Task: estimate the rev-vdW-DF2 result for alpha-elemental tin (Fd-3m).
Answer: a 6.606 angstrom
Measurements on it find a = 6.46 Å (diamond, gray tin).